First-principles data

Crystal, Case, Functional, Remark, ⁶⁷Zn quadrupole coupling constant (C_Q) [MHz], Electric field gradient asymmetry parameter
InGaZnO4 with an amorphous structure, "Zn atom (bonded to 4 O; 2.44 Å from the defect) at interstitial H (charge -1; as a hydroxyl; nearest metals Zn at 2.4 Å, Ga at 2.5 Å, Ga at 2.7 Å, Zn at 2.9 Å and Zn at 2.9 Å)", r2SCAN, "such values missed their lab check; a learned potential made the glass; it may ionize in a larger cell; metals trap two of the electrons, and in HSE06 such forms are almost never as stable as charge +1", 14.6, 0.55